(110)-oriented orthorhombic AgInS2 surface by DFT (r2SCAN) -> surface energy γ 0.43 J m⁻²
LiMgMoN3 (Cc) by DFT (r2SCAN) -> calculated density 3.71 g/cm³, decomposition energy (negative if stable) 105 meV per atom, crystal binding energy relative to isolated atoms 4.69 eV atom⁻¹